Task: estimate the r2SCAN on HSE06 geometries result for Mo on Al's site in alpha-Al2O3 in R-3c (charge +1, spin 1, about C1 symmetry, nucleus: Al with 6 O at 1.82 to 2.01 Å, 2.87 Å from the atom with the most spin).
Answer: ²⁷Al C$_{Q}$ -2.57 MHz and Voronoi atomic spin population ρ 0.003 electrons